compound	symmetry	case	method	remark	result
MgO	Fm-3m	N on O's site next to Na on Mg's site	HSE06	-	binding energy of the complex (Fermi level in the middle of the gap, energy released on pairing) -0.68 eV; binding energy of the complex (Fermi level at the conduction band minimum, energy released on pairing) -0.92 eV; binding energy of the complex (neutral pair from neutral constituents, energy released on pairing) 1.48 eV
MgFeF4	Cmmm	(010) surface, ending in F over MgFeF2	r²SCAN+U	-	γ_surf 0.73 J/m2
natrotantite (Ta₄Na₂O₁₁)	-	O self-interstitial	r²SCAN with HSE06 band edges	further charges may be stable	(+3/+2) charge transition level above the VBM 0.63 eV; (+3/+2) charge transition level below the CBM 4.38 eV; (+2/+1) charge transition level above the VBM 0.94 eV; (+2/+1) charge transition level below the CBM 4.08 eV; (+1/0) charge transition level above the VBM 1.41 eV; donor ionization energy (+1/0) 3.60 eV
(101)-oriented GaSrH₅ surface	Pnma, #62	outermost layer half a plane of H, subsurface 2 H, GaH, half a plane of H and Ga	r²SCAN	-	out-of-plane displacement of outer hydrogen atoms (positive away from the slab centre) -0.54 Å
(010)-oriented FeMn₂Sr₈N₈ surface	C2/m, #12	outermost layer FeMn2Sr8N8, subsurface FeMn2Sr8N8	r²SCAN	-	work function Φ 2.65 eV
CrTiS4	C2/m	-	r²SCAN+rVV10	-	Js 0.23 T; spin polarisation P(EF) 63 %
luzonite Ga3AlAs4	P-43m	Ga vacancy, in the growth that favours it most	r²SCAN with HSE06 band edges	further charges may be stable	E_form at the VBM (q = +3) 2.31 eV; E_form at the VBM (q = +2) 2.75 eV; E_form at the VBM (q = +1) 2.83 eV; E_form at the VBM (q = 0) 3.13 eV; E_form at the VBM (q = -1) 3.36 eV; E_form at the VBM (q = -2) 4.04 eV
2-MnP₄	P1̄, #2	Mn monovacancy, in the growth that favours it most	r²SCAN with HSE06 band edges	further charges may be stable	defect formation energy at mid-gap 1.88 eV